First-principles data

ScHfMo2Ga2 (Amm2), -3% uniaxial strain along [010]
functional: PET-OMAD-S (machine-learned potential)
cell volume per atom: 17 A^3/atom

AuPd (R3̄m), +2.4% [11̄00] uniaxial strain, lateral dimensions fixed
functional: PET-OMAD-S (machine-learned potential)
energy relative to the unstrained structure: 6.328 meV per atom
longitudinal stress in uniaxial tension (+) or compression (−): 5.186 GPa

Al₂NbNi (I4̄m2), +1.5% shear, axes [110] and [001]
functional: PBE
average DOS within approximately ±0.2 eV of the Fermi level: 0.845 states/eV per atom
mean magnitude of the group velocity on the Fermi surface: 2.933 10⁵ m/s

yttrium orthoaluminate (R32), +2.4% [11̄00] uniaxial strain
functional: r2SCAN
average electron effective mass: 0.54 m_e

Ge₂Sc₂Se₂Te₃ (Cm)
functional: PBEsol
density ρ: 5.511 g cm⁻³
average nearest-neighbour interatomic distance: 2.707 Å
lattice parameter a: 12.68 Å
b-axis lattice constant: 5.680 Å
c: 9.037 Å
cell angle beta (conventional cell): 134.1 °

BBe₂F₂O₃Rb (R32), -3% [0001] uniaxial strain
functional: PBEsol
lattice parameter a: 4.458 Å
c: 19.27 Å
density ρ: 3.008 g cm⁻³
average nearest-neighbour interatomic distance: 1.603 Å
distance from rubidium to the closest atom in its first coordination shell: 2.808 Å
maximum first-shell Rb–neighbour separation r_max: 2.808 Å
experiment: unstrained BBe2F2O3Rb (R32): a = 4.434, c = 19.758 Å (single crystal, X-ray diffraction)

germanium carbide (P6̄m2)
functional: revPBE
mean magnitude of the group velocity on the Fermi surface: 10.18 10⁵ m/s

TaMo5 (P2/m), +3% uniaxial strain along [010], other dimensions held
functional: EAM (force field)
energy relative to the unstrained structure: 17.12 meV per atom
longitudinal stress in uniaxial tension (+) or compression (−): 11.16 GPa

NbO₁₀SbTa₂ (Pm)
functional: PBE
lattice parameter a: 3.893 Å
b-axis lattice constant: 3.877 Å
c: 13.13 Å
density ρ: 6.171 g cm⁻³
average nearest-neighbour interatomic distance: 1.920 Å
cell angle beta (conventional cell): 90.04 °

molybdenum ditelluride, free-standing 2D crystal
functional: r2SCAN
electron affinity χ: 3.9 eV

cubic cesium lead chloride
functional: PBE+D3
formation energy from the elements: -1.7 eV per atom

chromium sulfide bromide (Pmmn), +0.8% [001] uniaxial strain
functional: LDA
remark: doubtful: the gap is so narrow that the bands may be crossed or inverted
calculated E_gap: 0.0 eV
experiment: unstrained CrSBr (FeOCl type, Pmmn): band gap = 1.5 eV (electronic gap, approximate)